Simulation summary

With r²SCAN, we obtain for the δ-NiIn(110) surface (no spin) a work function φ of 4.55 eV.
Calculations on the α-WSi2(001) surface with r2SCAN+rVV10 yield a work function φ of 4.65 eV. As measured, WSi2 (I4/mmm) has a work function of 4.62 eV.
With GGA-PBEsol, we obtain for the TaW2B(111) surface (space group Cmcm) a work function φ of 4.77 eV.
With r²SCAN, we obtain for the Zr2Co6B(311) surface (space group Fm-3m) a work function φ of 3.98 eV.